Calculated properties

crystal; symmetry; system; method; remark; result; observed
Ag2BiNbO6; R-3; -; PBE0; doubtful: the step to a band edge, which was taken from another method's bands, may not hold here; calculated band gap E_g 1.84 eV; -
ordered Ge0.75Si0.25; P-4m2; under +1.5% shear between [100] and [001]; GFN1-xTB (tight binding); without LO-TO splitting; top zone-centre optical mode 322 cm^-1; -
PbO; -; 2D sheet, +0.5% in-plane biaxial strain; DFT (PBE); -; ionization potential 4.07 eV; -
rock-salt PbS; -; uniaxial strain ∥ [001]: +1.6%; rev-vdW-DF2; -; calculated band gap E_g 0.43 eV; unstrained PbS (Fm-3m): band gap 0.4 eV (298 K)
Pb3F5I; Cmc2_1; under +2.4% shear between [010] and [100]; DFT (PBEsol); -; calculated band gap E_g 3.09 eV; -
SrRh3Co3As4; P-6m2; -; DFT (PBE); -; V/N 15.2 Å^3/atom; -
Sn2Ge5Si; I-42m; +1% biaxial strain in the (001) plane; PET-OMAD-S (machine-learned potential); -; "total energy per atom referenced to zero strain 1.326 meV per atom; mean biaxial stress (tension positive) 0.839 GPa"; -
NiCr2Se4; Fd-3m; uniaxial strain ∥ [001]: -0.75%; MACE-MPA-0 (machine-learned potential); -; "total energy per atom referenced to zero strain 0.242 meV per atom; tension-positive uniaxial stress -0.526 GPa"; -